Simulation summary

According to r²SCAN, Al3Sc (Pm-3m) (L12 structure, in biaxial tension in (110), equal strains in the plane, free along its normal) has an initial biaxial modulus of 233 GPa.